Simulation summary

Calculations on a Hf atom (bonded to 4 O, and to 3 O of the surface) of intact adsorbed Hf(OMe)4 on a-HfO2 (6.7 OH/nm²) (coverage = 0.84/nm2) with r²SCAN ΔSCF on r²SCAN+rVV10 geometries (remark: not checked against measurements; one small patch, and a learned potential made the glass; less sure for a transition metal in a compound) yield a core-level Hf 4f7/2 binding-energy shift (relative to Hf bonded to 4 O in gaseous Hf(OMe)4) of -0.25 eV, an initial-state part of the Hf 4f7/2 shift (relative to Hf bonded to 4 O in gaseous Hf(OMe)4) of 1.21 eV and a final-state (screening) part of the Hf 4f7/2 shift (relative to Hf bonded to 4 O in gaseous Hf(OMe)4) of -1.46 eV.